DFT results

| Formula | Symmetry | Case | Method | Remark | Result |
|---|---|---|---|---|---|
| Cd3TeS2 | Fdd2, No. 43 | Tb dopant on a Cd site (TbCd), 16b position, fractional coordinates 0.0, 0.24, 0, optimal growth conditions for forming the defect | r²SCAN+rVV10 with HSE06 band edges | - | ΔE_f(q = +1) with the Fermi energy at the VBM -0.09 eV; ΔE_f(q = 0) with the Fermi energy at the VBM 1.56 eV |
| 4H-SiC | P6_3mc, No. 186 | Ba dopant on a C site (BaC), Wyck. 2b, frac. coords. 1/3 2/3 0.44 | DD-RSH-CAM | further charges may be stable | emission linewidth at room temperature for hole capture by the +1 charge state 0.30 eV |
| GaIr5Mg2B2 | P4/mbm, No. 127 | neutral Ga-site vacancy (VGa), Ga-rich conditions | r²SCAN | - | formation energy 3.1 eV |
| Cr3Ge | Pm-3n | Cr migration by the vacancy mechanism, path: the easiest that leads in all three directions | r²SCAN on a learned potential's paths | - | migration barrier E_m for 3D percolation 2.03 eV |
| CdHgTe2(10-10) | P3m1, No. 156 | CdTe-terminated, with HgTe beneath, from the bulk band edges | HSE | - | ionisation energy 5.4 eV |
| Rb2Se3(010) | Cmc2_1, No. 36 | Se-terminated, with 2 Se beneath | r²SCAN+rVV10 | - | position of filled surface states above the valence band edge 0.49 eV; isotropic part of the surface stress tensor (positive for tension) 0.0 N/m |
| Ti4Bi2O11 | C2/c, No. 15 | N dopant on an O site (NO), 8f (0.18, 0.26, 0.72) | r²SCAN with HSE06 band edges | - | luminescence band width at room temperature for capture of an electron by the defect with charge 0 0.59 eV |
| Sc3Ni2Zn3 | P-62m | (11-20) surface, ending in Zn over 2 Sc and, on the other side, ending in 2 Zn over 2 Ni | r²SCAN | - | averaged surface energy E_surf 1.60 J/m^2; directionally averaged mean tensile surface stress f 1.0 N/m |